Calculated properties

Within DFT (PBEsol), AlCdGaNa2O8Zn3 [P1, No. 1] is found to have a formation energy of -1.78 eV per atom.